1. uncovered TiN(100) compared with amorphous SiO₂ having an OH density of 4.1 nm⁻², initial uptake of tricarbonyl(1,3-cyclohexadiene)ruthenium after the inhibitor butanal (100 Pa; a full layer wherever it stays), P_prec = 10 Pa: transition-state theory on rev-vdW-DF2//r²SCAN+rVV10 (no better than guessing on published processes) (remark: this method missed its lab check on sticking probabilities; first steps on ideal surfaces, not a film's selectivity; one patch of a glass that a learned potential made; the limits are for a further step that takes 1 s or no time; the slab has a lower form; this approach missed its lab check on selectivity; uptake on SiO2 may be too low; uptake on TiN(100) may be too low) lower limit of log10 of the uptake rate on TiN(100) over that on SiO2 (150 °C) -55.9, lower limit of log10 of the uptake rate on TiN(100) over that on SiO2 (250 °C) -45.4, lower limit of log10 of the uptake rate on TiN(100) over that on SiO2 (350 °C) -38.3, upper limit of log10 of the uptake rate on TiN(100) over that on SiO2 (150 °C) -46.5, upper limit of log10 of the uptake rate on TiN(100) over that on SiO2 (250 °C) -36.0, upper limit of log10 of the uptake rate on TiN(100) over that on SiO2 (350 °C) -30.7